1. TlF (P4/nmm), 1 GPa: HSE calculated smallest direct gap 3.745 eV
2. NaSrInF6 (P312), 5 GPa: HSE calculated smallest direct gap 8.065 eV
3. BaSrBiSbO6 (R3): LC-ωPBE calculated smallest direct gap 9.299 eV
4. ordered BeS0.5Se0.5 (P-4m2), 3 GPa: SOGGA calculated smallest direct gap 2.351 eV